- K4ZnP2 [No. 166]: HSE calculated smallest direct gap 1.652 eV
- Nb5Ge3 [No. 69], neutral germanium-site vacancy (10-fold site), simulation box of 32 atoms: DFT-LDA density of states within about 0.4 eV of the Fermi level 0.483 states/eV per atom
- FeCu [No. 123]: GGA-PBEsol (remark: doubtful: the cell and its end members may not have kept one structure) energy of mixing from Cu and Fe in the Fm-3m structure 131.9 meV/atom
- TiVTe4, sheet: r²SCAN density of states within about 0.4 eV of the Fermi level 0.460 states/eV per atom, spin polarisation near the Fermi level 44.53 %, largest spin moment on one atom 1.628 μB
- ordered KBr0.75Cl0.25 [No. 221]: HSE06+D3(BJ) calculated widest gap near the Fermi level 5.690 eV, calculated gap between filled and empty levels 5.690 eV
- Zn2SO(010) slab [No. 8], d_slab = 15.6 Å: PET-OMat-S+D3(BJ) (machine-learned potential) surface energy 0.71 J/m2
- SiC (carborundum) [No. 156], nitrogen-on-carbon substitution (site 4 of 5), 1/20 substitution: GGA-PBEsol substitution energy -0.57 eV
- rock-salt scandium monobismuthide(110) slab [No. 225], d_slab = 10.5 Å: revPBE density of states within about 0.2 eV of the Fermi level 0.388 states/eV per atom